Compound	Space group	System	Method	Remark	Result
wurtzite AlN	P63mc	Sc dopant on an Al site complexed with a N-site vacancy (ScAl–VN), charge +1, atom: Sc with 4 N at 2.02 to 2.88 Å, part of the defect	r2SCAN	leaves out electrons in basins with no nucleus	Bader charge of Sc (ground state) 1.76 e
clean NiSi(010) slab (Miller indices referred to the Pnma cell with b shortest)	-	N atom (in C8H24N4Ta; bonded to 2 C and Ta, and to Si of the surface) of reacted Ta(NMe2)5 (split into C8H24N4Ta (on Ni and Si) and C2H6N (on Ni and Si)), coverage 0.44 × 10¹⁴ cm⁻²	RPBE ΔSCF on r2SCAN+rVV10 geometries	not checked against measurements; the thin slab distorts; the surface is metastable, as it has a lower form; other products may be lower	core-level N 1s binding-energy shift (relative to N bonded to 2 C and Ta in gaseous Ta(NMe2)5, a mean over 5 such atoms, after adding the adsorbate-free surface's work function) 1.41 eV
LuSi	Cmcm	Lu interstitial (Lu_i), most favourable hollow-site position identified, excluding dumbbell configurations	r2SCAN + dilute-defect thermodynamics with r2SCAN vibrations	not checked against measurements	log10 of the equilibrium concentration per lattice site at 400 °C (stoichiometric crystal) -47.6; log10 of the equilibrium concentration per lattice site at 400 °C (0.2 at.% excess Lu) -34.8; log10 of the equilibrium concentration per lattice site at 400 °C (0.2 at.% excess Si) -56.1
amorphous In-Ga oxide (In:Ga = 1:5)	-	O atom (bonded to 1 In and 3 Ga; to 1 In and 2 Ga without the defect; 3.20 Å from the defect) at interstitial H (charge -1; as a hydroxyl; nearest metals Ga at 2.6 Å, In at 2.7 Å, Ga at 2.8 Å, Ga at 3.1 Å and Ga at 3.2 Å)	r2SCAN	such values missed their lab check; a learned potential made the glass; metals trap two of the electrons, and in HSE06 such forms are almost never as stable as charge +1; includes a lasting rearrangement of the glass	quadrupole coupling C_Q of ¹⁷O 3.33 MHz; field-gradient asymmetry η 0.39
breaking of the Ge–O bond of cluster Ge(GeH3)2(OH)–OGeH3 (model of the native oxide on germanium) by OH⁻ ions in water	-	3 additional explicit water molecules, 1 M etchant, associative mechanism	ωB97M-V/SMD//B3LYP-D4	this method missed its lab check	Gibbs energy of the reactant complex relative to the separated reactants (25 °C) 14.5 kJ/mol; Gibbs energy of the first transition state relative to the separated reactants (Ge-O forms and H transfer, 25 °C) 39.6 kJ/mol; Gibbs energy of the intermediate relative to the separated reactants (adduct, 25 °C) 23.2 kJ/mol; Gibbs energy of the second transition state relative to the separated reactants (Ge-O breaks, 25 °C) 32.1 kJ/mol; Gibbs energy of the product complex relative to the separated reactants (25 °C) 16.3 kJ/mol
hydroxylated β-Ga2O3(010), with 5.8 terminal OH and 5.8 bridging OH per nm²	-	reaction O-H* + ZnEt2 → O-ZnEt* + C2H6 (first ligand exchange), 1.37 nm² cell	transition-state theory on HSE06-D3(BJ)//r2SCAN+rVV10	r2SCAN+rVV10 missed its lab check on barriers	log10 of the rate constant of crossing the barrier in s⁻¹ (from the adsorbed state, 100 °C) 8.9; log10 of the rate constant of crossing the barrier in s⁻¹ (from the adsorbed state, 200 °C) 9.8; log10 of the rate constant of crossing the barrier in s⁻¹ (from the adsorbed state, 300 °C) 10.3; log10 of the rate constant of crossing the barrier in s⁻¹ (from the adsorbed state, 400 °C) 10.7
a-InGaZnO (In:Ga:Zn = 1:4:1)	-	O atom (neighbours Ga at 1.88 Å (which has 4 O), Ga at 1.90 Å (4 O), Ga at 1.95 Å (2 O); 3.16 Å from the defect) at an O vacancy holding one H (charge -1; as H on metal; the missing O was bonded to 3 Ga; nearest metals Ga at 1.5 Å, Ga at 2.1 Å, Ga at 2.4 Å, Ga at 3.7 Å and Ga at 3.8 Å)	HSE06 on r2SCAN geometries	such values missed their lab check; a learned potential made the glass; metals trap two of the electrons, and in HSE06 such forms are almost never as stable as charge +1	quadrupole coupling C_Q of ¹⁷O 6.02 MHz; field-gradient asymmetry η 0.73
amorphous In-Zn-O with In:Zn = 2:1	-	In atom (neighbours O at 2.06, 2.09, 2.09, 2.09 and 2.28 Å; nearest metal In at 3.25 Å; 2.26 Å from the defect) at an O vacancy (charge +2; the missing O was bonded to 3 In and 1 Zn; nearest metals In at 2.3 Å, In at 2.3 Å, In at 2.6 Å, Zn at 2.7 Å and In at 3.3 Å)	r2SCAN	such values missed their lab check, which had only other elements; a learned potential made the glass; includes a lasting rearrangement of the glass	quadrupole coupling C_Q of ¹¹⁵In -208 MHz; field-gradient asymmetry η 0.22
bare W(110)	-	band of the symmetric W-F stretch of F bonded to two W (mixed with the W-F stretch of F bonded to Mo and W; one mode per cell) at the reacting site after the step MoF6 → MoF5* + F*, 1.1 nm² cell	PBEsol	such values missed their lab check in r2SCAN+rVV10; the product may have lower forms	harmonic wavenumber 445 cm-1
aqueous-phase reaction of H3PO4, aided by H3O⁺, with the silicon nitride model compound Si(OH)3-NHSiH3 to break the Si–N bond	-	associative mechanism, 3 additional explicit waters, preformed etchant complex at 1 mol/L	ωB97M-V/SMD//B3LYP-D4	this method missed its lab check; ωB97M-V's Si-N barriers are far below those from measured etch rates	Gibbs energy barrier at 25 °C (largest rise from the reactants or any minimum reached first) 40.2 kJ/mol; log10 of the Eyring rate per bond in s⁻¹ (25 °C, 1 mol/L of preassociated etchant) 5.7
bare (110)-oriented copper surface	-	ordered monolayer of the amine C10H6F17N (R-NH2 → RNH2*, R = 1H,1H,2H,2H-perfluorodecyl), 3.19 molecules/nm², 2 per cell	r2SCAN+rVV10 on rev-vdW-DF2 geometries	this kind of calculation missed its lab check; such changes were mostly too negative; a thicker slab binds a little more weakly	change in work function on coating -1.12 eV
β-Si3N4(0001) with 6.0 OH and 6.0 NH per nm²	-	ordered monolayer of the silanetriol C11H24O3Si (O-H* + R-Si(OH)3 → O-Si(OH)2R* + H2O, R = undec-10-enyl), 2 molecules per nm², 1 per cell	optB88-vdW on rev-vdW-DF2 geometries	not checked against measurements; the silanes aren't cross-linked; the uncoated surface has a lower, rebuilt form	reaction energy per molecule (from the uncoated surface and the gas, negative if favourable) -1.86 eV
the reaction Hf(cyclo[CCHCHCHCH])Cl* → Hf(cyclo[CCHCHCHCH])* + Cl* on Hf/N-terminated HfN(100)	-	-	r2SCAN+rVV10//rev-vdW-DF2	the same calculation in rev-vdW-DF2 missed its lab check	activation barrier from the adsorbed reactant 1.27 eV
substitutional Sc impurity at a lattice site 2.2 Å beneath the (0001) surface of Ti	-	-	rev-vdW-DF2	magnetic, but relaxed without spin	height of Sc above the clean surface's top atoms -2.14 Å; displacement of Sc from the lattice site 0.03 Å; distance from Sc to the nearest Ti 2.82 Å; Bader charge of Sc 0.91 e; largest displacement of a host atom 0.13 Å
c-In2O3	-	Re dopant on an In site (ReIn), on In bonded to 6 O at 2.19 Å on average, magnetization 1 μB per cell at charge +3 and 2 μB per cell at charge +2	r2SCAN	from an extrapolated curve; such barriers missed their lab check, and real ones can be far lower	classical capture barrier from the configuration-coordinate curves (electron capture at charge +3) 0.01 eV; Marcus capture barrier (electron capture at charge +3) 0.01 eV
amorphous SiO2 on amorphous InGaZnO4	-	O atom (bonded to 1 Ga at 1.82 Å and 2 Zn at 2.00 to 2.05 Å; 2.6 Å from the defect's centre; 6.8 Å into the amorphous InGaZnO4 from the interface) at W on Ga's site with added H (charge +3; spin moment 1 μB; 6.8 Å into the amorphous InGaZnO4 from the interface) in a stack	PBEsol ΔSCF on HSE06 geometries	atoms' shifts narrowly missed their lab check; one small model of the interface; the mean of any spin-split line; includes a wider rearrangement of the stack; an unsure alignment	core-level O 1s binding-energy shift (relative to the same atom without the defect) 0.64 eV
Aurivillius-phase SrBi2Ta2O9	Cmc21	Pt at an interstitial site (Pt_i), optimal growth conditions for doping, Pt at 0 eV on a chemical-potential scale where the pure element is 0	r2SCAN with HSE06 band edges	a lower state may be missing; an unsure finite-size correction; not checked against measurements	formation energy with Fermi level at valence band top (charge +5) -5.50 eV
InGaZnO4 (amorphous, low density, 5.53 g/cm³)	-	H atom (neighbours Zn at 1.63 Å (which has 3 O), In at 1.89 Å (5 O); nearest O at 2.70 and 2.74 Å) at an O vacancy holding one H (charge -1; as H on metal; the missing O was bonded to 3 In and 1 Zn; nearest metals Zn at 2.1 Å, In at 2.3 Å, In at 2.5 Å, In at 2.5 Å and In at 2.8 Å)	LAK on r2SCAN geometries	such values missed their lab check, which had only other elements; a learned potential made the glass; it may ionize in a larger cell; metals trap two of the electrons, and in HSE06 such forms are almost never as stable as charge +1	quadrupole coupling C_Q of ²H 0.078 MHz; field-gradient asymmetry η 0.19
bare (0001)-oriented cobalt surface	-	Cl atom (bonded to Al, and to Co of the surface; one of 3 alike) of intact adsorbed AlCl3, coverage 1.19 × 10¹⁴ cm⁻²	PBEsol ΔSCF on r2SCAN+rVV10 geometries	its lab check passed, but had no case like this; at best metastable, as a reacted form is lower	core-level Cl 2p3/2 binding energy (from the Fermi level, calibrated to one measured line) 198.63 eV
V2AlC	P63/mmc	vacancy-mediated Na diffusion, substituting for Al, as a complex with a vacant Al site	r2SCAN	-	magnetic moment of Na (in the lowest state) 0 μB; relaxation volume (in the lowest state) 5.9 Å³; shortest Na-V distance (in the lowest state) 2.77 Å; shortest Na-Al distance (in the lowest state) 2.89 Å
α-cristobalite SiO2(101) with 4.9 F per nm², then modified (O replaced by 2 F: 0.6 per nm²)	-	recoil ejection of Si from the surface, kick along the outward normal to the Si atom and not to its ligands, which has 2 Si-O and 2 Si-F bonds to the surface or its ligands and lies 1.00 Å below the highest atom, 1.63 nm² cell at 0 K	r2SCAN molecular dynamics	not checked against measurements; it passes close to another atom	threshold recoil energy (at which the Si leaves as SiF2) 19.8 eV
Ir(111), with a quarter layer of O in fcc hollows (2×2)	-	C atom (in C4H12N2Si; bonded to 3 H and N; one of 4 alike) of reacted SiH2(NMe2)2 (split into C4H12N2Si (on Ir and O), H (on O) and H (on Ir)), coverage 0.98 per nm²	RPBE ΔSCF on r2SCAN+rVV10 geometries	its lab check passed, but had no case like this; other products may be lower; the hole is probably overscreened in this small cell	core-level C 1s binding energy (from the Fermi level, calibrated to one measured line) 285.94 eV
Nb on Mo's site beside C on S's site in free-standing monolayer 2H-MoS2	-	-	HSE06	a charge is only barely stable	most stable charge with Fermi level in mid gap -1 e; highest stable charge 1 e; lowest stable charge -1 e
bare anatase TiO2(001)	-	etch step HF(g) → F (on 1 Ti) + H (on 1 O), with the surface's Ti-O parted (HF splitting its H-F bond, starting over Ti and O), 1.28 nm^2 surface supercell	r2SCAN+rVV10	the surface is metastable, as it has a lower form	zero-point correction to the reaction energy (from the separated reactants to the product) 0.11 eV